Task: estimate the DD-RSH-CAM result for Si_i in AlAs.
Answer: distance from the Si atom to its nearest neighbour, Al (charge +2) 2.62 Å, distance from the Si atom to its nearest neighbour, Al (charge +1) 2.50 Å, distance from the Si atom to its nearest neighbour, Al (charge 0) 2.30 Å, distance from the Si atom to its nearest neighbour, Al (charge -1) 2.31 Å and distance from the Si atom to its nearest neighbour, As (charge -2) 2.29 Å

Task: estimate the DD-RSH-CAM result for interstitial Si in zinc-blende AlP (F-43m).
Answer: distance from the Si atom to its nearest neighbour, Al (charge +2) 2.57 Å, distance from the Si atom to its nearest neighbour, P (charge +1) 2.26 Å and distance from the Si atom to its nearest neighbour, P (charge 0) 2.27 Å